Sr2CuO3 (space group Immm), Ag at the Sr position, on 1 of 10 sublattice sites; rev-vdW-DF2; density of states within about 0.4 eV of the Fermi energy 0.102 states/eV per atom